Task: estimate the HSE06-D3(BJ)//r2SCAN+rVV10 with a ωB97M-V cluster correction result for the etch step (*O)SiF3 + CH3F(g) → *OCH3 + SiF4(g) (CH3F breaking the last Si-O back bond; once the site has reacted with 1 HF) on non-crystalline SiO2 bearing 4.1 fluorine atoms per nm² (scission of the 1.61 Å bond at the Si with starting bonds Si-F 1.56, 1.57, 1.57 Å and Si-O 1.61 Å, in-plane cell area 1.45 nm²) (remark: not checked against measurements; a better way to the gas may need less; one patch of a glass that a learned potential made; one site of one small amorphous model; the surface is metastable, as it has a lower form).
Answer: desorption energy of the gas-phase product 0.39 eV

Q: What does DFT-r2SCAN give for an O atom (neighbours Ga at 1.81 Å (which has 4 O), Zn at 1.99 Å (4 O), In at 2.04 Å (3 O); 2.85 Å from the defect) at an O vacancy holding one H (charge 0; as H on metal; the missing O was bonded to 2 In and 1 Ga; nearest metals Ga at 1.7 Å, In at 1.9 Å, Ga at 3.3 Å, In at 3.4 Å and Zn at 3.7 Å) in amorphous InGaZnO4 of low density (4.75 g/cm³) (remark: not checked against measurements; a learned potential made the glass; this form is never the stable one in HSE06)?
A: The Fermi contact coupling A_iso of ¹⁷O is -63.3 MHz, the ¹⁷O hyperfine principal value (smallest in magnitude) is -48.0 MHz, the principal ¹⁷O hyperfine coupling constant of intermediate magnitude is -48.6 MHz and the ¹⁷O hyperfine tensor eigenvalue of greatest magnitude is -93.2 MHz.